Simulation summary

We ran PBE+D3(BJ) on Mo1 Se1 Te1 [#160] (+1% equibiaxial strain in (0001)) and found that its lattice strain perpendicular to the (0001) planes is -0.637 %.